the product complex of the gas-phase ligand exchange Ir(hfac)(CO)2 + AlCl3 → IrCl(CO)2 + Al(hfac)Cl2 (singlet; hfac: hexafluoroacetylacetonate) was studied in r2SCAN-D4//ωB97X-D3(BJ) (remark: not checked against measurements), where its enthalpy change from the free reactants at 298 K equals -140.1 kJ mol⁻¹. the reactant complex of the gas-phase abstraction Ru(acac)2(CO)2 + OH → Ru(CH3C(O)CHC(CH2)O)(acac)(CO)2 + H2O (doublet; acac: acetylacetonate) was studied in PBE0-D3(BJ)//ωB97X-D3(BJ) (remark: not checked against measurements), where its enthalpy change from the free reactants at 298 K equals -43.2 kJ mol⁻¹. the reactant complex of the gas-phase oxidative addition TaHCp2 + HF → TaH2Cp2F (triplet) was studied in r2SCAN-D4//ωB97X-D3(BJ) (remark: not checked against measurements; strong spin-orbit coupling is left out), where its enthalpy change from the free reactants at 298 K equals -41.0 kJ mol⁻¹. Within ωB97M-V//ωB97X-D3(BJ), the product complex for the gas-phase protonolysis reaction RhClI₂ + HI → RhI₃ + HCl (S = 0) (remark: not checked against measurements; a ground state's spin is unsure) is found to have an enthalpy change from the free reactants at 298 K of -90.9 kJ mol⁻¹. the reactant complex of the gas-phase abstraction Ru(EtCp)(dmpd) + F → Ru(cyclo[C(CH2CH2)CHCHCHCH])(dmpd) + HF (doublet; dmpd: 2,4-dimethylpentadienyl) was studied in ωB97M-V//ωB97X-D3(BJ) (remark: not checked against measurements), where its enthalpy change from the free reactants at 298 K equals -245.7 kJ mol⁻¹. Within ωB97M-V//ωB97X-D3(BJ), the reactant complex of the gas-phase oxygen transfer Rh(hfac)(CO) + N2O → RhO(hfac)(CO) + N2 (singlet; hfac: hexafluoroacetylacetonate) (remark: not checked against measurements) is found to have an enthalpy change from the free reactants at 298 K of -93.5 kJ mol⁻¹. an intermediate of the gas-phase ligand exchange TiHCpCl2 + BH3 → TiH2CpCl + BH2Cl (singlet spin state, old bonds retained alongside the new) was studied in r2SCAN-D4//ωB97X-D3(BJ) (remark: not checked against measurements), where its enthalpy change from the free reactants at 298 K equals -94.0 kJ mol⁻¹. the product complex of the gas-phase abstraction Ru(PhEt)(chd) + F → Ru(cyclo[CH2CHCHCHCHCH])(PhEt) + HF (doublet; PhEt: ethylbenzene, chd: 1,3-cyclohexadiene) was studied in PBE0-D3(BJ)//ωB97X-D3(BJ) (remark: not checked against measurements), where its enthalpy change from the free reactants at 298 K equals -232.5 kJ mol⁻¹. Within PBE0-D3(BJ)//ωB97X-D3(BJ), the reactant complex of the gas-phase abstraction Rh(EtCp)(cod) + H → Rh(cyclo[C(CH2CH2)CHCHCHCH])(cod) + H2 (doublet; cod: 1,5-cyclooctadiene) (remark: not checked against measurements) is found to have an enthalpy change from the free reactants at 298 K of -73.0 kJ mol⁻¹. the reactant complex of the gas-phase abstraction NbH3Cp2 + CH3 → NbH2Cp2 + CH4 (doublet spin state) was studied in r2SCAN-D4//ωB97X-D3(BJ) (remark: not checked against measurements), where its enthalpy change from the free reactants at 298 K equals -4.6 kJ mol⁻¹. the reactant complex of the gas-phase protolysis RuO(OH)2F2 + H2O → RuO(OH)3F + HF (singlet) was studied in r2SCAN-D4//ωB97X-D3(BJ) (remark: not checked against measurements), where its enthalpy change from the free reactants at 298 K equals -32.4 kJ mol⁻¹. the reactant-side complex (gas-phase oxidative addition, NiCl₂ + H₂S → NiH(SH)Cl₂) (in the S = 1 spin state) was studied in PW6B95-D3(BJ)//ωB97X-D3(BJ) (remark: not checked against measurements), where its enthalpy change from the free reactants at 298 K equals -68.0 kJ mol⁻¹. Within PBE0-D3(BJ)//ωB97X-D3(BJ), the product complex of the gas-phase ligand exchange MoH(O)2Br + AlH3 → MoH2(O)2 + AlH2Br (singlet) (remark: not checked against measurements) is found to have an enthalpy change from the free reactants at 298 K of -185.5 kJ mol⁻¹. the gas-phase adduct of Ga(CH₃)₃ with PH₃ preceding protonolysis to Ga(CH₃)₂(PH₂) and CH₄ (S = 0) was studied in r2SCAN-D4//ωB97X-D3(BJ) (remark: not checked against measurements), where its enthalpy change from the free reactants at 298 K equals -35.2 kJ mol⁻¹. Within PW6B95-D3(BJ)//ωB97X-D3(BJ), the reactant complex of the gas-phase abstraction Cu(P(CH3)3)(acac) + CH3 → Cu(P(CH2)(CH3)2)(acac) + CH4 (doublet; acac: acetylacetonate) (remark: not checked against measurements) is found to have an enthalpy change from the free reactants at 298 K of -64.4 kJ mol⁻¹. Within PW6B95-D3(BJ)//ωB97X-D3(BJ), the MoI₄···SiCl₃ pre-reaction complex for gas-phase abstraction leading to MoI₃ + SiCl₃I (quartet electronic state) (remark: not checked against measurements) is found to have an enthalpy change from the free reactants at 298 K of -76.3 kJ mol⁻¹. Within ωB97M-V//ωB97X-D3(BJ), the reactant adduct in the vapor-phase ligand-exchange step PtH(CH₃)(CO)₂ + BH₃ → PtH₂(CO)₂ + BH₂CH₃ (S = 0) (remark: not checked against measurements) is found to have an enthalpy change from the free reactants at 298 K of -68.9 kJ mol⁻¹. the reactant complex for gas-phase abstraction from AlH(CH₃)₂ by atomic fluorine to give AlH(CH₂)(CH₃) and HF (doublet spin state) was studied in PBE0-D3(BJ)//ωB97X-D3(BJ) (remark: not checked against measurements), where its enthalpy change from the free reactants at 298 K equals -343.2 kJ mol⁻¹. the reactant complex of the gas-phase protolysis NiCp2 + CH3C(O)OH → Ni(CH3C(O)O)Cp + CpH (in the S = 1 spin state) was studied in PBE0-D3(BJ)//ωB97X-D3(BJ) (remark: not checked against measurements), where its enthalpy change from the free reactants at 298 K equals -17.9 kJ mol⁻¹. Within PW6B95-D3(BJ)//ωB97X-D3(BJ), the reactant complex of the gas-phase oxidative addition IrCp + NH3 → IrH(NH2)Cp (in the S = 1 spin state) (remark: not checked against measurements; strong spin-orbit coupling is left out) is found to have an enthalpy change from the free reactants at 298 K of -153.8 kJ mol⁻¹. Within PW6B95-D3(BJ)//ωB97X-D3(BJ), the reactant adduct in the vapor-phase ligand-exchange step TiH₂I₂ + BH₃ → TiH₃I + BH₂I (S = 0) (remark: not checked against measurements) is found to have an enthalpy change from the free reactants at 298 K of -241.7 kJ mol⁻¹. Within PW6B95-D3(BJ)//ωB97X-D3(BJ), the post-reaction complex for the gas-phase ligand metathesis InF₃ + SiH₂Cl₂ → InHF₂ + SiHCl₂F (S = 0) (remark: not checked against measurements) is found to have an enthalpy change from the free reactants at 298 K of -167.7 kJ mol⁻¹. Within r2SCAN-D4//ωB97X-D3(BJ), the product complex of the gas-phase protolysis RhCp(CO)2 + PH3 → Rh(PH2)(CO)2 + CpH (S = 0) (remark: not checked against measurements) is found to have an enthalpy change from the free reactants at 298 K of 34.5 kJ mol⁻¹. Within ωB97M-V//ωB97X-D3(BJ), the product complex of the gas-phase ligand exchange TaHCl4 + AlH3 → TaH2Cl3 + AlH2Cl (singlet) (remark: not checked against measurements) is found to have an enthalpy change from the free reactants at 298 K of -153.6 kJ mol⁻¹.